DFT results

RPBE//rev-vdW-DF2 gives I atom transfer from adsorbed Al(CH3)I2 to the Al-terminated Al3Ti(110) surface, leaving Al(CH3)I* an activation barrier from the adsorbed reactant of 0.03 eV and an energy of the transition state relative to the gas-phase reactant of -1.01 eV.
r²SCAN+rVV10 gives the etch step *Ti + *OH + HBr(g) → *Ti-Br + H2O(g) (HBr turning OH into H2O, with its Br going to Ti; once the site has reacted with 1 HBr) on clean tetragonal SrTiO3(001) with TiO2 as the outermost layer (1.21 nm² surface cell) (remark: the reference surface relaxed to a lower form) a Ti-Br distance at the transition state (a bond that the reaction forms) of 2.83 Å, a O-H distance at the transition state (a bond that the reaction forms) of 1.77 Å, a Br-H distance at the transition state (a bond that the reaction breaks) of 1.47 Å, a O-Sr distance at the transition state (a bond that the reaction breaks, shorter of two) of 3.07 Å, a O-Sr distance at the transition state (a bond that the reaction breaks, longer of two) of 3.28 Å and a O-Ti distance at the transition state (a bond that the reaction breaks, shorter of two) of 2.11 Å.
r²SCAN gives K on Si's site in Si2ON2 (Cmc21) a Bader charge of the K atom (defect charge +2) of 0.82 e, a Bader charge of the K atom (defect charge +1) of 0.82 e, a Bader charge of the K atom (defect charge -1) of 0.80 e, a Bader charge of the K atom (defect charge -2) of 0.79 e and a Bader charge of the K atom (defect charge -3) of 0.79 e.
r²SCAN ΔSCF on HSE06 geometries predicts that an O atom (bonded to 1 Al at 1.88 Å and 2 Zr at 2.05 to 2.14 Å; 2.8 Å from the defect's centre; 1.7 Å into the amorphous ZrO2 from the interface) at an O vacancy (charge +2; 3.1 Å into the amorphous ZrO2 from the interface) in a stack of amorphous ZrO2 on amorphous Al2O3 (remark: atoms' shifts narrowly missed their lab check; one small model of the interface; includes a wider rearrangement of the stack) has a core-level O 1s binding-energy shift (relative to the mean line inside the amorphous ZrO2 without the defect) of 1.20 eV.
transition-state theory on optB88-vdW//r²SCAN+rVV10 gives the reaction [C2H5O]* + Mo(PhEt)2 → [C2H5O]Mo(PhEt)* + PhEt (Mo(PhEt)2 = bis(ethylbenzene)molybdenum) at a full inhibitor layer of ethanol (bound by EtOH → C2H5O* + ½ H2; 6.7 per nm²), less one molecule per cell, on bare W(110) (1.48 nm² cell, gas at 10 Pa) (remark: not checked against measurements; from a constrained structure, not a true saddle; the reference layer relaxed to a lower form; with estimated vibrations) a log10 of the rate constant of the reaction from the adsorbed state in s⁻¹ (250 °C) of -14.4.
r²SCAN+rVV10 gives one Xe atom in amorphous sp²-bonded BN (at one cell's bottleneck, in a ring of 9 B and 9 N atoms, centred 1.52 Å from the nearest atom of the undisturbed glass, closest contact Xe to B 2.63 Å, at the transition state) (remark: the glass is a bond-switching model; bonds of the glass change) a harmonic wavenumber of the guest with the glass held still (highest mode) of 160 cm-1 and a harmonic wavenumber of the guest with the glass held still (2nd highest mode) of 130 cm-1.
transition-state theory on r²SCAN+rVV10 gives trichloro(cyclopentadienyl)hafnium adsorbed on a full inhibitor layer of acetylacetone (enol) (bound by Hacac → C5H7O2* + ½ H2; 2.5 per nm²), less one molecule per cell, on clean ruthenium (0001) surface (1.57 nm² supercell) (remark: not checked against measurements; with estimated vibrations) a Arrhenius activation energy of molecular desorption (250 °C) of 1.34 eV, a log10 of the prefactor of molecular desorption in s⁻¹ (250 °C) of 19.1, a log10 of the rate constant of molecular desorption in s⁻¹ (150 °C) of 3.2, a log10 of the rate constant of molecular desorption in s⁻¹ (250 °C) of 6.2 and a log10 of the rate constant of molecular desorption in s⁻¹ (350 °C) of 8.3.
harmonic transition-state theory on RPBE//rev-vdW-DF2 gives the surface reaction cyclo[C(CHCH2)CHCHCHCH](ads) → cyclo[C(CHCH)CHCHCHCH](ads) + H(ads) on Ir(111) a log10 of the forward rate constant in s⁻¹ (200 °C) of 6.1, a log10 of the forward rate constant in s⁻¹ (300 °C) of 7.4, a log10 of the forward rate constant in s⁻¹ (400 °C) of 8.3 and a log10 of the backward rate constant in s⁻¹ (300 °C, per site at unit coverages) of 7.1.
transition-state theory on optB88-vdW//r²SCAN+rVV10 predicts that the reaction [C4H9O3P]H* + HfCl4 → [C4H9O3P]HfCl3* + HCl at a full inhibitor layer of butylphosphonic acid (bound by BuPO3H2 + OH* → PC4H10O3* + H2O; 5.6 per nm²) on Cu2O(100) with 5.6 bridging OH per nm² (a model of copper's native oxide) (1.43 nm² cell, gas at 10 Pa) (remark: not checked against measurements; from a constrained structure, not a true saddle; with estimated vibrations) has a Arrhenius activation energy of the reaction from the adsorbed state (250 °C) of 4.37 eV, a log10 of the rate constant of the reaction from the adsorbed state in s⁻¹ (250 °C) of -29.6 and a log10 of the reaction probability per collision (250 °C) of -43.1.
r²SCAN + T-matrix and Boltzmann transport gives Fe_i in 4H-SiC (P6_3mc, no. 186) (4H, charge q = 0, 2S = 2, n_def = 1 × 10²⁰ cm⁻³) (remark: this method missed its lab check; leaves out scattering by the defect's spin or reorientation; rough, as an atom is too loosely held to be harmonic) a mean phonon-defect scattering rate from the force-constant change alone (2 THz) of 1.7 ns⁻¹, a mean phonon-defect scattering rate from the force-constant change alone (3 THz) of 4.2 ns⁻¹, a mean phonon-defect scattering rate from the force-constant change alone (4 THz) of 15 ns⁻¹, a mean phonon-defect scattering rate from the force-constant change alone (6 THz) of 120 ns⁻¹, a mean phonon-defect scattering rate from the force-constant change alone (8 THz) of 140 ns⁻¹ and a mean phonon-defect scattering rate from the force-constant change alone (12 THz) of 140 ns⁻¹.
LAK on r²SCAN geometries gives an H atom (neighbours Ga at 1.68 Å (which has 4 O), In at 2.03 Å (5 O); nearest O at 2.43 and 2.51 Å) at an O vacancy holding one H (charge +1; as H on metal; the missing O was bonded to 3 In and 1 Ga; nearest metals Ga at 1.9 Å, In at 2.3 Å, In at 2.4 Å, In at 2.5 Å and In at 3.0 Å) in amorphous InGaZnO4 of low density (5.53 g/cm³) (remark: such values missed their lab check, which had only other elements; a learned potential made the glass) a quadrupole coupling C_Q of ²H of 0.046 MHz and a field-gradient asymmetry η of 0.68.
r²SCAN+rVV10 on rescaled r²SCAN geometries predicts that H trapped at a vacancy of C in hexagonal WC (P-6m2, no. 187) (H coordinated by 6 W and 8 C, vacancy formation energy included, H referenced to H2 gas and removed C to elemental C) (remark: not checked against measurements) has a solution energy (without zero-point energy) of 2.92 eV and a solution energy (with zero-point energy from r2SCAN) of 2.90 eV.